## BaGa2H (P3m1)
r2SCAN results
net magnetization: 0.00 μ_B/atom

## MgNiMnF6 (P2_1/c)
r²SCAN+U results
shear elastic modulus: 40 GPa
Young's modulus of elasticity: 105 GPa

## Zn3AlSe4 (P-43m)
r2SCAN results
minimum plasma energy over polarizations: 3.55 eV
intermediate-to-maximum principal plasma frequency ratio: 1
solar absorptivity of a planar surface: 62 %
light transmittance τv of a layer of thickness 10 nm under daylight illumination: 91 %
plasmonic figure of merit −ε′/ε″ at 633 nm: 0.00
reflectivity at 633 nm: 7 %

## Mg2AuGa8 (P4/mmm), (102) surface
r2SCAN results
specific surface energy: 0.62 J/m2

## HfTaCP (Pnnm)
PBEsol results
net magnetization: 0.00 μ_B/atom

## Li3Ti8Co8NiSn3Sb5 (R3m)
r²SCAN+rVV10 results
average volume per atom: 15.0 Å^3/atom

## ThIrSb3 (Pbcm), (102) surface
r2SCAN results
specific surface energy: 0.86 J/m2

## Ga2Ti2O7 (C2/m)
r2SCAN results
incompressibility: 154 GPa

## Cu2MgZrO4 (C2/m), (111) surface
r2SCAN results
specific surface energy: 0.78 J/m2

## rutile tungsten dioxide (P4_2/mnm)
r²SCAN, for the best-conducting or the mean polarisation results
lowest plasmon energy for the most conductive or the average polarisation: 4.06 eV

## ordered Ga2SiAsTe0.5Se1.5 (P3m1), carriers: holes
a thermal average over PBEsol's bands (fitted to HSE06's, with spin-orbit coupling) results
m*h,cond (HSE06 bands): 0.282 m_e

## Y4TaN5 (C2/m), (201) surface
r2SCAN results
specific surface energy: 1.47 J/m2

## As2Te2Se (R-3m), temperature: 600, bands: hse06, carriers: holes, doping: 19
strained cells' levels (r²SCAN, without spin-orbit coupling) results
deformation potential E_def of the valence band: 3.0 eV

## Ti4O3N (Pm-3m)
r2SCAN results
shear elastic modulus: 111 GPa
Young's modulus of elasticity: 287 GPa

## half-Heusler yttrium platinum antimonide, temperature: 900, bands: hse06, carriers: holes, doping: 19
strained cells' stresses (r²SCAN) results
longitudinal modulus used as AMSET input: 178 GPa

## Ta3Ru2 (R-3m)
PBEsol results
shear elastic modulus: 90 GPa
Young's modulus of elasticity: 241 GPa

## Cu3BS4 (I-42m), spin-orbit: if heavy
r2SCAN results
phonon-limited resistivity at 300 K along the most conductive direction (r2SCAN, with any spin-orbit correction): 26.44 μΩ-cm
maximum-to-minimum directional resistivity ratio from r2SCAN with any spin-orbit coupling correction: 1.33
Ziman resistivity ρe-ph at T = 77 K: 4.17 μΩ-cm
phonon-limited TCR at 300 K (r2SCAN, including any SOC correction): 0.400 % per K
τ_Drude (300 K, r2SCAN, SOC-corrected where applicable): 17.6 fs
Drude plasma frequency from r2SCAN, SOC-corrected where applicable: 2.96 eV

## TaMo3 (P4/mmm)
r2SCAN results
shear elastic modulus: 115 GPa
Young's modulus of elasticity: 300 GPa

## RuVO4 (Pc), double counting: fixed, bands: r2scan, kelvin: 600
r²SCAN+DMFT at 600 K with a fixed double counting results
resistivity change with the assumed scattering rate scaled by 0.1: 54 %

## CsIn3Te4 (C2/c)
HSEsol results
formation energy per atom: -0.58 eV atom⁻¹

## Ba2Sr4Ge3N4 (Ccce), temperature: 300
Boltzmann equation in r²SCAN results
mean relative phonon linewidth at 300 K (BTE, r2SCAN): 3.63 %
off-diagonal fraction κOD/κL at 300 K (BTE, r2SCAN): 13.00 %

## Zr2Si (dizirconium silicide) (I4/mcm), spin-orbit: if heavy
phonons alone in r²SCAN, at 300 K results
intrinsic (phonon-limited) resistivity ρe-ph at T = 300 K (r²SCAN plus SOC correction, if any): 20.45 μΩ-cm
r2SCAN electron mean free path at 300 K, including any spin-orbit correction: 9.9 nm

## NaSbSe2 (C2/c), carriers: both
HSE06 results
remark: or more
maximum eigenvalue of the electron effective mass tensor at the HSE06 level: 50 m_e
HSE06 max(me*, mh*) over all directions: 50 m_e

## Nd4Cd15S21 (P31m)
r2SCAN results
remark: 4f moments left out
net magnetization: 0.00 μ_B/atom

## Nb3W (Cmme), (010) surface
r2SCAN results
work function: 4.61 eV

## Ga2GeTe (I-42d)
r²SCANh results
formation energy per atom: -0.26 eV atom⁻¹

## Tm5H4F11 (P-3m1)
r2SCAN results
shear elastic modulus: 42 GPa
Young's modulus of elasticity: 106 GPa

## ZrMoTeSeS2 (P-3m1), temperature: 300, bands: hse06
Boltzmann transport with scattering in proportion to the density of states (r²SCAN's bands fitted to HSE06's, with spin-orbit coupling) results
undoped Seebeck coefficient at 300 K (scattering rate proportional to the DOS): -12 μV K⁻¹

## T2-MgAl2C2
r²SCANh results
net magnetization: 0.00 μ_B/atom

## In2SiTe (I-42d), temperature: 300, bands: hse06, carriers: electrons, doping: 19
strained cells' stresses (r²SCAN+rVV10) results
longitudinal modulus used as AMSET input: 78 GPa

## CdSb2Br2 (R-3m), temperature: 900, bands: hse06, carriers: electrons, doping: 19
strained cells' levels (r²SCAN, without spin-orbit coupling) results
deformation potential Ξ of the conduction band: 3.2 eV

## CaO (quicklime) (P6_3/mmc)
HSE06 results
formation energy per atom: -2.91 eV atom⁻¹
experiment: CaO (lime, Fm-3m): formation enthalpy = -635.09 kJ/mol, or -3.2911 eV/atom (298 K, calorimetry)